Ho2MgGeO6 (P21/c, #14)
functional: r²SCAN
bulk modulus B_0: 186 GPa

CaNiPd3O8 (R-3m)
functional: r²SCAN
bulk modulus B_0: 86 GPa

Co6H (P-31m)
functional: r²SCAN
bulk modulus B_0: 217 GPa

Hf8Ni4N (Imma, #74)
functional: r²SCAN
bulk modulus B_0: 149 GPa

rutile-type tantalum dioxide
functional: r²SCAN
bulk modulus B_0: 274 GPa

CaMg8 (I4/mmm, #139)
functional: r²SCAN
bulk modulus B_0: 35 GPa

LiSr3Al (Cmcm, #63)
functional: r2SCAN+rVV10
bulk modulus B_0: 19 GPa

ternary skutterudite Ge3Ir2Se3 (R-3)
functional: r²SCAN
bulk modulus B_0: 120 GPa

RbSbF6 (R-3)
functional: r2SCAN+rVV10
bulk modulus B_0: 23 GPa

Gd3AlO6 (Cmc21, #36)
functional: r²SCAN
bulk modulus B_0: 147 GPa

Co3Cr4(PO4)6 (P-1, #2)
functional: r2SCAN+rVV10
bulk modulus B_0: 149 GPa

La3Si6N11 (P4bm)
functional: r²SCAN
bulk modulus B_0: 163 GPa